Simulation summary

crystal	symmetry	system	method	formation energy [eV]
ScPd	Pm-3m	neutral Pd vacancy, 32-atom cell, Sc-rich	MACE-MPA-0 (machine-learned potential)	0.40